{"compound": "amorphous MoO₃ with an OH density of 4.1 nm⁻², as a model of native Mo oxide", "system": "reaction [C4H9O3P]H* + Hf(NMe2)4 → [C4H9O3P]Hf(NMe2)3* + HNMe2 (Hf(NMe2)4 = tetrakis(dimethylamido)hafnium) at a full inhibitor layer of butylphosphonic acid (bound by BuPO3H2 + OH* → PC4H10O3* + H2O; 3.4 per nm²), 10 Pa gas pressure, 1.46 nm² cell", "method": "transition-state theory on HSE06-D3(BJ)//r2SCAN+rVV10", "remark": "not checked against measurements; a chelated product may be lower; an upper limit; its electronic state is in doubt; may be too low, as electrons probably enter the slab's coarsely sampled conduction band; one patch of a glass that a learned potential made; with estimated vibrations", "Ea for desorption of the gaseous product (Arrhenius, 250 °C) [eV]": 0.53, "common logarithm of k_des in s⁻¹ for the volatile product at 250 °C": 9.8}
{"compound": "bare Ru(0001)", "system": "reaction Hf(NMe2)4 → C8H23HfN4* + H* (by C-H scission; Hf(NMe2)4 = tetrakis(dimethylamido)hafnium) at a full inhibitor layer of (diethylamino)trimethylsilane (bound by SiMe3(NEt2) → SiC7H18N* + ½ H2; 1.9 per nm²), less one molecule per cell,, 1.57 nm² cell, gas at 10 Pa", "method": "transition-state theory on rev-vdW-DF2//r2SCAN+rVV10", "remark": "not checked against measurements; an unconfirmed saddle; with estimated vibrations", "common logarithm of the net per-site reaction rate in s⁻¹ at 150 °C, competition from other reactions ignored": 4.1, "common logarithm of the net per-site reaction rate in s⁻¹ at 250 °C, competition from other reactions ignored": 4.1, "common logarithm of the net per-site reaction rate in s⁻¹ at 350 °C, competition from other reactions ignored": 4.0}
{"compound": "amorphous HfO₂ with 6.7 OH per 100 Å² of surface", "system": "reaction [C4H9S]* + ZrCl4 → Cl* + [C4H9S]ZrCl3 at a full inhibitor layer of butanethiol (bound by BuSH + OH* → C4H9S* + H2O; 3.3 per nm²), cell footprint 1.19 nm²", "method": "r2SCAN+rVV10", "remark": "not checked against measurements; one patch of a glass that a learned potential made", "net reaction energy with reactants and products at infinite separation [eV]": 0.30}
{"compound": "α-cristobalite SiO₂(101) surface with a single-silanol density of 4.9 nm⁻²", "system": "methoxo(methyl)bis(methylcyclopentadienyl)hafnium adsorbed, 10 Pa gas pressure, 1.63 nm² cell", "method": "transition-state theory on HSE06-D3(BJ)//r2SCAN+rVV10", "remark": "not checked against measurements", "log10 of the equilibrium fractional coverage by the intact molecule at 250 °C, ignoring reactions": -4.7}
{"compound": "TiN(111), with a full layer of O in the places of the next N, and H on one O in three", "system": "reaction Mo(C6H6)2 → Mo(C6H6)* + C6H6, 0.93 nm² cell, gas at 10 Pa", "method": "transition-state theory on optB88-vdW//r2SCAN+rVV10", "remark": "r2SCAN+rVV10 missed its lab check on sticking probabilities; a lower path may exist; a structure isn't fully relaxed", "common logarithm of the net per-site reaction rate in s⁻¹ at 150 °C, competition from other reactions ignored": -6.7, "common logarithm of the net per-site reaction rate in s⁻¹ at 250 °C, competition from other reactions ignored": -5.2, "common logarithm of the net per-site reaction rate in s⁻¹ at 350 °C, competition from other reactions ignored": -4.2, "common logarithm of the net per-site reaction rate in s⁻¹ at 450 °C, competition from other reactions ignored": -3.5}
{"compound": "bare (110) face of NiAl", "system": "reaction BuSH → SH* + C4H9* (BuSH = butanethiol), 10 Pa gas pressure, 0.92 nm² cell", "method": "transition-state theory on r2SCAN+rVV10", "remark": "this method missed its lab check on sticking probabilities; the product can fall back, so it assumes a further step that takes 1 s; with estimated vibrations", "common logarithm of the net per-site reaction rate in s⁻¹ at 150 °C, competition from other reactions ignored": -1.8, "common logarithm of the net per-site reaction rate in s⁻¹ at 250 °C, competition from other reactions ignored": -1.8, "common logarithm of the net per-site reaction rate in s⁻¹ at 350 °C, competition from other reactions ignored": -3.4, "common logarithm of the net per-site reaction rate in s⁻¹ at 450 °C, competition from other reactions ignored": -4.8}
{"compound": "clean Mo(110)", "system": "MoF6 adsorbed on a full inhibitor layer of ethanol (bound by EtOH → C2H5O* + ½ H2; 5.9 per nm²), less one molecule per cell,, cell footprint 1.54 nm²", "method": "transition-state theory on r2SCAN+rVV10", "remark": "not checked against measurements; the inhibitors move aside, over an unknown barrier; the reference layer relaxed to a lower form; with estimated vibrations", "Arrhenius activation energy of molecular desorption at 400 °C [eV]": 4.03, "base-10 logarithm of the Arrhenius A factor for non-dissociative desorption in s⁻¹ at 400 °C": 16.2, "log10 k_des (k_des in s⁻¹) for desorption of the intact molecule at 250 °C": -22.7, "log10 k_des (k_des in s⁻¹) for desorption of the intact molecule at 400 °C": -14.0, "log10 k_des (k_des in s⁻¹) for desorption of the intact molecule at 550 °C": -8.5}
{"compound": "amorphous Al₂O₃ with 7.2 OH per 100 Å² of surface", "system": "reaction MoCl5 → MoCl4* + Cl* at a full inhibitor layer of benzoic acid (bound by PhCOOH + OH* → C7H5O2* + H2O; 4.5 per nm²), less one molecule per cell,, 10 Pa gas pressure, 1.11 nm² cell", "method": "transition-state theory on optB88-vdW//r2SCAN+rVV10", "remark": "not checked against measurements; a product has no bond to the surface, and might desorb; a surface atom is drawn up, over an unknown barrier; from a constrained structure, not a true saddle; one patch of a glass that a learned potential made; the product can fall back, so it assumes a further step that takes 1 s; the slab has a lower form; with estimated vibrations", "common logarithm of the net per-site reaction rate in s⁻¹ at 250 °C, competition from other reactions ignored": -5.8, "common logarithm of the net per-site reaction rate in s⁻¹ at 400 °C, competition from other reactions ignored": -6.0, "common logarithm of the net per-site reaction rate in s⁻¹ at 550 °C, competition from other reactions ignored": -7.3}
{"compound": "clean Cu(111)", "system": "reaction [C4H9S]* + SiH3(NSi2H6) → NSi2H6* + [C4H9S]SiH3 at a full inhibitor layer of butanethiol (bound by BuSH → C4H9S* + ½ H2; 6.1 per nm²), less one molecule per cell,, 10 Pa gas pressure, 1.48 nm² cell", "method": "transition-state theory on optB88-vdW//r2SCAN+rVV10", "remark": "not checked against measurements; an unconfirmed saddle; other bonds change too; with estimated vibrations", "common logarithm of the net per-site reaction rate in s⁻¹ at 150 °C, competition from other reactions ignored": -26.2, "common logarithm of the net per-site reaction rate in s⁻¹ at 250 °C, competition from other reactions ignored": -21.6, "common logarithm of the net per-site reaction rate in s⁻¹ at 350 °C, competition from other reactions ignored": -18.4}
{"compound": "clean W(110)", "system": "reaction [C2H6N]* + Hf(MeCp)2Me2 → Me* + [C2H6N]Hf(MeCp)2Me (Hf(MeCp)2Me2 = dimethylbis(methylcyclopentadienyl)hafnium) at a full inhibitor layer of bis(dimethylamino)dimethylsilane (bound by SiMe2(NMe2)2 → SiC4H12N* + C2H6N*; 1.3 per nm²), 10 Pa gas pressure, 1.48 nm² cell", "method": "transition-state theory on r2SCAN+rVV10", "remark": "not checked against measurements; from a constrained structure, not a true saddle; the separated products may be too high; with estimated vibrations", "common logarithm of the net per-site reaction rate in s⁻¹ at 150 °C, competition from other reactions ignored": -25.8, "common logarithm of the net per-site reaction rate in s⁻¹ at 250 °C, competition from other reactions ignored": -21.5, "common logarithm of the net per-site reaction rate in s⁻¹ at 350 °C, competition from other reactions ignored": -18.5}
{"compound": "clean Pt(111)", "system": "reaction [C4H9O3P]H* + MoO2Cl2 → [C4H9O3P]MoO2Cl* + HCl at a full inhibitor layer of butylphosphonic acid (bound by BuPO3H2 → PC4H10O3* + ½ H2; 4.8 per nm²), 10 Pa gas pressure, 1.67 nm² cell", "method": "transition-state theory on rev-vdW-DF2//r2SCAN+rVV10", "remark": "not checked against measurements; a chelated product may be lower; with estimated vibrations", "log10(k_−1/s⁻¹) for the reverse step at 400 °C": 12.4}
{"compound": "amorphous Si₃N₄ with surface densities of 4.3 NH₂ and 4.3 NH per nm²", "system": "reaction [C2H4S2]H* + Hf(NMe2)4 → [C2H4S2]Hf(NMe2)3* + HNMe2 (Hf(NMe2)4 = tetrakis(dimethylamido)hafnium) at a full inhibitor layer of 1,2-ethanedithiol (bound by ethanedithiol + NH2* → C2H5S2* + NH3; 3.4 per nm²), 10 Pa gas pressure, 1.16 nm² cell", "method": "transition-state theory on r2SCAN+rVV10", "remark": "not checked against measurements; its edge-sharing tetrahedra may be unusually reactive; one patch of a glass that a learned potential made; the reference layer relaxed to a lower form; the slab has a lower form; with estimated vibrations", "Ea for desorption of the gaseous product (Arrhenius, 250 °C) [eV]": 0.63, "log10(ν_des / s⁻¹) of the gaseous product at 250 °C": 18.8, "common logarithm of k_des in s⁻¹ for the volatile product at 250 °C": 12.7}
{"compound": "clean CoSi₂(111) terminated by a Si-Co-Si trilayer", "system": "reaction [C6H6N]* + MoCl5 → Cl* + [C6H6N]MoCl4 at a full inhibitor layer of aniline (bound by aniline → C6H6N* + H*; 3.6 per nm²), less one molecule per cell,, 10 Pa gas pressure, 1.10 nm² cell", "method": "transition-state theory on optB88-vdW//r2SCAN+rVV10", "remark": "not checked against measurements; from a constrained structure, not a true saddle; with estimated vibrations", "common logarithm of the net per-site reaction rate in s⁻¹ at 250 °C, competition from other reactions ignored": 1.8, "common logarithm of the net per-site reaction rate in s⁻¹ at 400 °C, competition from other reactions ignored": 4.1, "common logarithm of the net per-site reaction rate in s⁻¹ at 550 °C, competition from other reactions ignored": 4.0}
{"compound": "disordered RuO2 layer on Ru(0001), with 3.8 OH per nm² (a model of ruthenium's native oxide), carrying the product of WF6 → WF5* + F* (with further changes of bonds)", "system": "H2 adsorbed, 1.57 nm² cell", "method": "transition-state theory on optB88-vdW//r2SCAN+rVV10", "remark": "not checked against measurements; its electronic state is in doubt; one patch of a glass that a learned potential made; the precursor's own reaction is doubtful", "log10 k_des (k_des in s⁻¹) for desorption of the intact molecule at 250 °C": 13.0, "log10 k_des (k_des in s⁻¹) for desorption of the intact molecule at 350 °C": 13.0, "log10 k_des (k_des in s⁻¹) for desorption of the intact molecule at 450 °C": 13.0}
{"compound": "clean (010) surface of orthorhombic NiSi (Pnma, b < a and b < c)", "system": "reaction Ru(EtCp)2 → Ru(EtCp)* + EtCp* (Ru(EtCp)2 = bis(ethylcyclopentadienyl)ruthenium), cell footprint 1.13 nm²", "method": "RPBE//r2SCAN+rVV10", "remark": "not checked against measurements; the slab has a lower form", "ΔE_rxn (separated reactants → adsorbed products) [eV]": -0.54}
{"compound": "bare Mo(110) versus hydroxylated monoclinic HfO2(-111), with 2.3 terminal OH and 2.3 bridging OH per nm²", "system": "initial uptake of MoCl5 with no inhibitor, precursor pressure at the surface 10 Pa", "method": "transition-state theory on optB88-vdW//r2SCAN+rVV10 (no better than guessing on published processes)", "remark": "r2SCAN+rVV10 missed its lab check on sticking probabilities; first steps on ideal surfaces, not a film's selectivity; this approach missed its lab check on selectivity; uptake on Mo(110) may be too high; uptake on crystalline HfO2 may be too high", "log10 of the uptake rate on Mo(110) over that on crystalline HfO2 (250 °C)": 0.0, "log10 of the uptake rate on Mo(110) over that on crystalline HfO2 (400 °C)": 0.0, "log10 of the uptake rate on Mo(110) over that on crystalline HfO2 (550 °C)": 0.0}